DFT results

Formula  Space group  Case  Method  Result
monoclinic WSrBa$_{2}$O$_{6}$  #12  -  r²SCAN  E$_{f}$ -3.00 eV/atom
GaAlSb2  P-4m2  -  r²SCAN  E$_{f}$ -0.25 eV/atom
spinel Co$_{2}$MgO$_{4}$  -  -  r2SCAN+U  volume per atom 9.4 Å³/atom
Hf3ZrO8  I-42m  -  r²SCAN  aa component of the lattice thermal conductivity tensor at 300 K (BTE with r2SCAN force constants) 3.27 W/(m K); κ$_{L}$ along b at 300 K (r2SCAN, phonon BTE) 3.27 W/(m K); lattice thermal conductivity κ$_{L}$ in the c direction at 300 K from the phonon BTE with the r2SCAN functional 2.87 W/(m K); MFP below which phonons contribute 50% of κ$_{lat}$ at 300 K (r²SCAN, BTE) 1.3 nm; mean κ$_{lat}$ at 300 K with no phonon–isotope scattering (r2SCAN phonon BTE) 3.14 W/(m K); τ$_{4ph}$⁻¹/τ$_{tot}$⁻¹ for heat-carrying modes (r2SCAN-BTE, T = 300 K) 16.0 %
Pt6B  C2/c  -  phonons alone in r2SCAN, at 300 K  mean free path of conduction electrons at 300 K with the r2SCAN meta-GGA 6.2 nm
tetragonal Cu$_{4}$ZrSi$_{3}$  #123  -  r²SCAN  ρ 6.34 g/cm^3; E$_{hull}$ (compound itself excluded from the hull) 34 meV per atom; cohesive energy E$_{c}$ 4.71 eV/atom; DOS(E$_{F}$) 0.20 per eV per atom
orthorhombic WMg$_{3}$N$_{4}$  #31  temperature: 300, mass of: W, mass: 28.1  Boltzmann equation in the hybrid HSE06, with W's mass set to 28.1  orientationally averaged κ$_{ph}$ at T = 300 K from the BTE with HSE06 force constants and an artificial mass for one element 42.41 W/(m K); largest principal value of the HSE06 BTE lattice thermal conductivity tensor at 300 K after mass substitution on one element 45.55 W/(m K); lowest directional κ$_{L}$ at 300 K from the HSE06 phonon Boltzmann transport equation with one element's mass modified 38.37 W/(m K); κ$_{ph}$ along the most conductive direction divided by κ$_{ph}$ along the least conductive at 300 K (Peierls–Boltzmann equation, HSE06, one element's mass artificially changed) 1.19; directionally averaged lattice thermal conductivity of the isotopically pure crystal at 300 K from the Boltzmann transport equation using HSE06, with an altered atomic mass for one element 44.74 W/(m K); mean relative phonon linewidth at 300 K (BTE, HSE06, one element's mass changed) 0.60 %
monoclinic CrPSe$_{2}$S$_{2}$  #12  -  r2SCAN+rVV10  elastic shear modulus 16 GPa; Young modulus 41 GPa
orthorhombic PtNa$_{2}$Se$_{2}$  #36  -  HSE06  calculated direct gap E$_{g}$^dir 2.42 eV
hexagonal Ti$_{2}$SiN  #194  -  r²SCAN  ρ 4.68 g/cm^3; E$_{hull}$ (compound itself excluded from the hull) 59 meV per atom; cohesive energy E$_{c}$ 6.01 eV/atom; DOS(E$_{F}$) 0.33 per eV per atom
monoclinic AlSi$_{3}$C$_{3}$N  #6  -  r²SCAN  magnetic moment 0.00 μB per atom
monoclinic WSn$_{2}$O$_{5}$  #14  -  r2SCAN+rVV10  E$_{f}$ -1.89 eV/atom